Computed values

CoSiTi2 (F-43m, cubic), on the lattice of Ti2CoGa / PBEsol+SOC / net magnetic moment μ 0.75 μB per atom